We ran vdW-DF-C09 on the (101) surface of MnAu4Ag (P4/mmm) (9.4 Å film) (remark: not the ground state) and found that its work function is 4.61 eV. We ran r2SCAN on a (001) thin film of intermetallic Zr3Sn (approx. thickness 10 Å, Pb instead of the outermost Sn) and found that its work function is 4.08 eV. We ran HSE06 on the (010) surface of IrPdSi2 (iridium palladium silicide) (P21/m) (slab thickness = 5.3 Å) and found that its work function is 4.89 eV. We ran optB88-vdW on the (10-11) surface of intermetallic Y4Rh2Au (R-3m) (slab thickness = 12.4 Å) and found that its work function is 2.41 eV. When the (110) surface of intermetallic Y2AuAg3 (P4mm) (slab thickness = 10.4 Å) is calculated with HSE06, the work function is 3.61 eV. When the (11-20) surface of Hf4AuZnC2 (P-6m2) (4.9 Å film) is calculated with r2SCAN, the work function is 3.50 eV. We ran HSE06 on the (10-10) surface of Nb6CN2 (P-31m) (slab thickness = 4.6 Å) and found that its work function is 3.35 eV. When the (110) surface of NiAs-type IrSn (P63/mmc) (10.4 Å film) is calculated with r2SCAN+rVV10, the work function is 4.53 eV. We ran vdW-DF2 on the (11-20) surface of Ru3RhCo3 (R3m) (6.5 Å film) and found that its work function is 4.47 eV. We ran PBEsol on a (11-20) thin film of VO (vanadium oxide) (approx. thickness 9 Å, Se instead of the outermost O) and found that its work function is 4.17 eV. We ran LDA on the (001) surface of Mg5Ga2 (C2/c) (11.3 Å film) and found that its work function is 3.58 eV. We ran PBEsol on the (0001) surface of BaMg3 (P63/mmc) (10.7 Å film) and found that its work function is 3.14 eV. We ran LDA on the (001) surface of IrPTe (P21/c) (slab thickness = 9.1 Å) and found that its work function is 4.92 eV. When the (100) surface of Pd3S (Cmcm) (14.6 Å film) is calculated with r2SCAN, the work function is 4.18 eV. We ran HSE06 on the (010) surface of LaNiGe2 (lanthanum nickel germanide) (Pnma) (slab thickness = 10.5 Å) and found that its work function is 3.80 eV. We ran LDA on the (110) surface of intermetallic MgSc4Al5 (P4/mmm) (slab thickness = 8.9 Å) and found that its work function is 3.81 eV.